Crystal, Symmetry, Case, Functional, Atomic volume [Å^3/atom]
trigonal MnNiAsBr, P3m1, -, GGA-PBEsol, 17.0
rhombohedral ordered Ga0.5Al0.5P, R3m, R3m order with 50% unlike pairs, GGA-PBE, 20.9
PbSrRu2O6, Amm2, -, DFT-LDA, 11.8
tetragonal Sr2HfNbO6, I4/m, -, WC, 13.2
trigonal ordered Mg0.5Zn0.5Se, P3m1, -1% uniaxial strain along [1-100], GGA-PBE, 25.2
MoSi3C4, P3m1, -, r²SCAN, 11.0
rhombohedral MgAl2NbO6, R32, -, GGA-PBEsol, 9.4
SnSiO4, F-43m, -, SevenNet-0 (machine-learned potential), 22.8
monoclinic CdSCl, P21/m, -, PBE+D3(BJ), 22.3
trigonal MoVTe2Se2, P3m1, +1% biaxial strain in the (0001) plane, rev-vdW-DF2, 22.9
hexagonal WSSe, P-6m2, P-6m2 order with 30% unlike pairs, PET-OMAD-S+D3(BJ) (machine-learned potential), 17.6
cubic ZrSe2, Fm-3m, -, MACE-MPA-0 (machine-learned potential), 23.8